First-principles data

crystal, symmetry, case, theory, result
GeSi2P4, P2_1/m, biaxially strained by +2.4% in the (100) plane, PET-OMat-S (machine-learned potential), "energy relative to the unstrained cell 7.586 meV/atom; mean in-plane stress, positive in tension 2.290 GPa"
Li2F, P-3m1, uniaxial [11-20] strain of -0.8%, GGA-PBEsol, "energy relative to the unstrained cell 0.299 meV/atom; uniaxial stress, positive in tension -0.580 GPa"
VO2(B), C2/m, "-3% uniaxial strain along [100], other dimensions held", MACE-MPA-0 (machine-learned potential), "energy relative to the unstrained cell 7.263 meV/atom; uniaxial stress, positive in tension -6.674 GPa"
CdHgBe2S4, P3m1, +1.5% uniaxial strain along [0001], PET-OMat-S (machine-learned potential), "energy relative to the unstrained cell 1.741 meV/atom; uniaxial stress, positive in tension 1.913 GPa"